Calculated properties

1. ThRu3B2(11-21) surface (P6/mmm): PET-MAD (on structures that it relaxed, not DFT) barrier to splitting gaseous N2 by a learned potential, which relaxed the structures 0.00 eV
2. LaNi4Cu (P-6m2), (10-10) surface: PET-MAD (on structures that it relaxed, not DFT) barrier to splitting gaseous N2 by a learned potential, which relaxed the structures 0.33 eV, barrier to splitting adsorbed N2 by a learned potential, which relaxed the structures 2.00 eV
3. Hf3Mo2C4 (C2/m), (31-2) surface: PET-MAD, on structures that it relaxed and DFT didn't (remark: on (31−2), with the saddle 0.49 eV below the gas) barrier to splitting gaseous N2 by a learned potential, which relaxed the structures 0.00 eV
4. La2RhCuAs2(10-12) surface (P-6m2): PET-MAD, on structures that it relaxed and DFT didn't (remark: on the CuAs side of (10−12), nearest to Cu and Rh) barrier to splitting gaseous N2 by a learned potential, which relaxed the structures 1.32 eV